Computed values

At the PET-OMAD-S+D3(BJ) (machine-learned potential) level, GaIn3S2Se2 (P3m1) (-4.5% biaxial strain in the (0001) plane) shows a strain energy E_s of 33.68 meV/atom and a ⟨σ_∥⟩ (tension positive) of -5.196 GPa.
At the PET-OMat-S (machine-learned potential) level, a 2D form of NbSbTe4 (+3% uniaxial strain in its plane, at right angles to a shortest lattice vector) shows a strain energy E_s of 2.321 meV/atom and an in-plane uniaxial stress (+ tensile, − compressive) of 0.595 N/m.
At the GFN1-xTB (tight binding) level, Ge3Si2Sn3 (P3m1) (-0.5% biaxial strain in the (11-20) plane) shows a strain energy E_s of 0.412 meV/atom and a ⟨σ_∥⟩ (tension positive) of -0.512 GPa.
According to PBEsol, Ag3Cu5O4 (Cm) (+1.6% uniaxial strain along [001], other dimensions held) has a strain energy E_s of 1.116 meV/atom and an axial stress under uniaxial loading (tensile positive) of 1.890 GPa.